Computed values

Compound, Space group, Theory, Total magnetic moment per atom [μB per atom]
thorium antimonide (Th2Sb), #139, r2SCAN meta-GGA, 0.0
lutetium chromium boride (LuCrB4), #55, r2SCAN meta-GGA, 0.0
CsNa5P2, P3m1, r2SCAN meta-GGA, 0.0
monoclinic potassium hexafluoroyttrate, -, DFT (PBE), 0.0
BOF, Pmc21, r2SCAN+D4, 0.0
LiCoBe4, F-43m, r2SCAN meta-GGA, 0.0
cesium hexabromotungstate(IV) (Cs2WBr6), #123, r2SCAN+rVV10, 0.0
Na2Ga2O(BO3)2, #163, r2SCAN meta-GGA, 0.0
intermetallic Pt6Be2Al7, #12, r2SCAN meta-GGA, 0.0
vanadium chromium arsenide (VCrAs2), #123, r2SCAN meta-GGA, 1.2
NiReF6, I4/m, r2SCAN+U, 0.0
Lu2PdN2, P4/nmm, r2SCAN meta-GGA, 0.0